{"formula": "NaZnCoH₆", "sg": "P312", "xc": "GGA-PBEsol", "ρ_calc [g/cm³]": 3.140, "average nearest-neighbor distance [angstrom]": 1.639, "cell parameter a [angstrom]": 4.376, "length of lattice vector c [angstrom]": 4.890, "mean Na-site bond distance (CN = 6) [angstrom]": 2.219}
{"formula": "CrB-type zirconium monosilicide", "case": "+2.25% uniaxial deformation along [100], cell otherwise fixed", "xc": "HSE", "average DOS within approximately ±0.2 eV of the Fermi level [states/eV per atom]": 0.230, "average electron speed at the Fermi level [10⁵ m/s]": 5.271, "strain energy per atom [meV atom⁻¹]": 6.363, "longitudinal stress in uniaxial tension (+) or compression (−) [GPa]": 5.192}
{"formula": "U₂Ni₃Al", "sg": "P6₃/mmc", "case": "uniaxial strain ε = +2.4% along [112̄0]", "xc": "GGA-PBEsol", "calculated band gap [eV]": 0.00}
{"formula": "Pt₇In₃", "sg": "C2/m", "case": "+1.6% uniaxial deformation along [010], cell otherwise fixed", "xc": "AM05", "average DOS within approximately ±0.2 eV of the Fermi level [states/eV per atom]": 0.565}
{"formula": "Mg₂Ni₃Si Laves phase", "case": "uniaxial strain ε = -3% along [0001]", "xc": "PBEsol+DMFT", "largest lasting magnetic moment of any d shell in the paramagnetic regime [Bohr magnetons]": 0.036, "largest instantaneous d-shell moment m_inst [Bohr magnetons]": 0.918, "quasiparticle mass renormalization": 1.198}
{"formula": "LuAg₂O₄", "sg": "I4₁/a", "case": "in the unit cell of LuCu₂O₄", "xc": "r²SCAN", "remark": "doubtful: the cells may be in different spin or electronic states, so their differences needn't come from the stated change", "average DOS within approximately ±0.4 eV of the Fermi level [states/eV per atom]": 0.483}
{"formula": "Ti₂GaC", "sg": "R3m", "xc": "PET-OMAD-S (machine-learned potential)", "mean atomic volume [Å³/atom]": 13.4}
{"formula": "C8H6N2S6", "sg": "P21/c", "case": "at 1.5 GPa", "xc": "r2SCAN+D3(BJ)", "distance from C to its farthest first-shell neighbor [angstrom]": 1.445, "relative volume variation [%]": -8.845}
{"formula": "MnRuRhGa", "sg": "R3m", "case": "pressure: 3 GPa", "xc": "HSE", "average DOS within approximately ±0.4 eV of the Fermi level [states/eV per atom]": 0.314, "maximum local spin moment [Bohr magnetons]": 4.001}
{"formula": "AlB₄N₅", "sg": "I4̄m2", "xc": "GGA-PBEsol", "formation energy [eV/atom]": -1.21}
{"formula": "AuFeIBr3", "sg": "P1", "xc": "r2SCAN+D3(BJ)", "calculated band gap [eV]": 0.67}
{"formula": "B3AlSb4", "sg": "Amm2", "xc": "B3LYP", "remark": "doubtful", "calculated minimum vertical band gap [eV]": 1.353}
{"formula": "Mn₂Fe₅Zn", "sg": "I4/mmm", "xc": "HSE12", "remark": "doubtful: it relaxed to a cell whose proportions differ from the given one's by over 8%", "mean atomic volume [Å³/atom]": 14.3}
{"formula": "CoRh", "sg": "P4/nmm", "xc": "MACE-MPA-0 (machine-learned potential)", "mean atomic volume [Å³/atom]": 12.8}
{"formula": "CdZnTe₂", "sg": "Pna2₁", "case": "uniaxial strain ε = -1.2% along [001]", "xc": "mBJ", "orientationally averaged effective hole mass (harmonic average) [m₀]": 0.335}
{"formula": "Zn₃Hg₂Se₅", "sg": "R3m", "xc": "r²SCAN", "calculated minimum vertical band gap [eV]": 0.196}
{"formula": "Ca4Mg4Si3Ge", "sg": "I4mm", "case": "+0.5% biaxial strain in the (001) plane", "xc": "r2SCAN0", "calculated minimum vertical band gap [eV]": 1.248}
{"formula": "Mn7PdN2", "sg": "P4/mmm", "xc": "MACE-MPA-0 (machine-learned potential)", "remark": "not the ground state", "formation energy [eV/atom]": -0.26}
{"formula": "AgInSeTe", "sg": "R3m", "case": "biaxial ε∥ = -2.4%, (0001) plane", "xc": "r²SCAN", "average DOS within approximately ±0.2 eV of the Fermi level [states/eV per atom]": 0.251, "strain energy per atom [meV atom⁻¹]": 8.446, "average in-plane stress (σxx + σyy)/2 (tensile > 0) [GPa]": -1.725}
{"formula": "AlAsO₄ (aluminium arsenate)", "sg": "P1", "xc": "LDA", "calculated band gap [eV]": 1.80}
{"formula": "Ir₈Ge", "sg": "I4/mmm", "xc": "vdW-DF-cx", "average DOS within approximately ±0.2 eV of the Fermi level [states/eV per atom]": 1.194}
{"formula": "Na₂I₃BrF₂", "sg": "I4mm", "xc": "PET-MAD-S 1.6 (machine-learned potential)", "formation energy [eV/atom]": -1.38}
{"formula": "hafnium lead carbide MAX phase", "xc": "AM05", "remark": "doubtful: it includes the strain energy of another functional's geometry", "formation energy [eV/atom]": -0.70}
{"formula": "Co₃Mo₂Al", "sg": "P4/mmm", "case": "in the unit cell of Ti₃Mo₂Al", "xc": "r²SCAN", "average DOS within approximately ±0.2 eV of the Fermi level [states/eV per atom]": 0.517, "spin polarisation of the electronic states near the Fermi level [%]": 44.01, "modulus of rigidity (Hill average) [GPa]": 50.27, "VRH-averaged elastic modulus E [GPa]": 117.2, "elastic constant C11 [GPa]": 96.47, "elastic constant C12 [GPa]": 34.40}
{"formula": "AlB2-type hafnium diboride", "sg": "P6/mmm", "case": "uniaxial strain ε = +1% along [0001]", "xc": "r²SCAN", "average DOS within approximately ±0.2 eV of the Fermi level [states/eV per atom]": 0.098, "strain energy per atom [meV atom⁻¹]": 1.237, "longitudinal stress in uniaxial tension (+) or compression (−) [GPa]": 4.277}
{"formula": "C₆H₈FNS₂", "sg": "P4₁", "xc": "r2SCAN+D3(BJ)-ATM", "remark": "doubtful", "electron effective mass [m₀]": 5.80}
{"formula": "Ru2TaVO8", "sg": "Imm2", "case": "+2.4% biaxial strain in the (010) plane, other dimensions held", "xc": "r²SCAN", "average DOS within approximately ±0.4 eV of the Fermi level [states/eV per atom]": 0.451, "average in-plane stress (σxx + σyy)/2 (tensile > 0) [GPa]": 13.49}
{"formula": "WV₃C₂N₂", "sg": "P6̄m2", "xc": "PET-OMat-S (machine-learned potential)", "elastic constant C44 [GPa]": 173.9, "Poisson's ratio (Hill)": 0.257, "polycrystalline longitudinal sound velocity [km s⁻¹]": 8.041, "transverse wave speed cT in a polycrystalline solid [km s⁻¹]": 4.598, "θD from elastic constants [K]": 719.8}
{"formula": "TiNi₅", "sg": "Cmmm", "case": "biaxial ε∥ = -1.5%, (001) plane", "xc": "r²SCAN", "average DOS within approximately ±0.2 eV of the Fermi level [states/eV per atom]": 0.976, "strain energy per atom [meV atom⁻¹]": 4.053, "average in-plane stress (σxx + σyy)/2 (tensile > 0) [GPa]": -4.116}
{"formula": "Fe₄Ni₂AlGa", "sg": "P4̄m2", "xc": "r²SCAN", "cell parameter a [angstrom]": 4.037, "length of lattice vector c [angstrom]": 5.722, "ρ_calc [g/cm³]": 7.791, "average nearest-neighbor distance [angstrom]": 2.471}
{"formula": "Ti₃CoS₆", "sg": "R3", "case": "R3 chemical order, 55% hetero-pairs", "xc": "v2-sregTM", "net magnetic moment μ [μB per atom]": 0.20, "expt.": "Ti3CoS6 (phase not stated): saturation moment per atom = 0.05 μB (saturation moment, per intercalated metal atom)"}
{"formula": "K₂AgMnBr₆", "sg": "C2/m", "case": "spin-paired calculation", "xc": "LAK", "remark": "doubtful: it includes the strain energy of another functional's geometry", "energy relative to the FM-initialized state [meV per Mn atom]": 3501}